TM run on RuRh₂Pt (I4̄m2, #119), (100) surface plane, 3.8 Å thick film finished: vacuum work function = 5.32 eV
r²SCAN+rVV10 run on TaRuGe (P6̄m2, #187), (112̄0) surface plane, 4.3 Å thick film finished: vacuum work function = 4.63 eV
DFT (r2SCAN) run on Zr₄NbC₄, (001) film, ~9 Å thick, indexed on the ordered crystal's axes finished: vacuum work function = 3.41 eV
DFT (r2SCAN) run on NbSnSe4 (C2/m), sheet, 2 layers (remark: doubtful) finished: vacuum work function = 5.51 eV
DFT (r2SCAN) run on Mg2Pd2Ga3, (001) film, about 12 Å thick (on the ordered crystal's own axes), with Al for the outermost Ga finished: vacuum work function = 3.86 eV
hybrid DFT (HSE06) run on Ti₂TaW₂Mo₄ (C2/m, #12), (001) surface plane, 6.7 Å thick film finished: vacuum work function = 4.65 eV
hybrid DFT (HSE06) run on Pd₂CuAl (I4/mmm, #139), (100) surface plane, 8.0 Å thick film finished: vacuum work function = 4.54 eV
hybrid DFT (HSE06) run on RbK₂PtO₄ (I4̄m2, #119), (100) surface plane, 9.5 Å thick film finished: vacuum work function = 4.84 eV
hybrid DFT (HSE06) run on VW (Fd3̄m, #227), (110) surface plane, 8.7 Å thick film finished: vacuum work function = 4.96 eV
DFT (PBEsol) run on ordered PtS₁.₅Se₀.₅, vanadium replacing Pt (site 3 of 3) in a sheet, 1 out of 12 finished: vacuum work function = 5.52 eV
hybrid DFT (HSE06) run on CaY₄Pt₅, (101) film, around 10 Å thick, {510} surface in the parent cubic setting finished: vacuum work function = 3.60 eV
WC run on RuN₂ (Pnnm, #58), (001) surface plane, 5.3 Å thick film finished: vacuum work function = 3.73 eV
r²SCAN+rVV10 run on TiAuAl (I4mm, #107), (110) surface plane, 8.3 Å thick film finished: vacuum work function = 4.46 eV
HISS run on NiNb₂S₄Se₂, Te replacing S (next to 3 Nb) in a sheet, 1 out of 12 (remark: doubtful) finished: vacuum work function = 5.49 eV
GAM run on RhCu₅ (R32, #155), (101̄0) surface plane, 7.6 Å thick film finished: vacuum work function = 4.29 eV
MGGAC run on Ba₂MgAu, (110) film, ≈8-Å-thick layer with the outermost Au substituted by Cu, indices in the ordered crystal's lattice basis finished: vacuum work function = 2.27 eV